Within r²SCAN+rVV10, LaSnO (P4/nmm) is found to have a magnetization M of 0.00 Bohr magnetons per atom.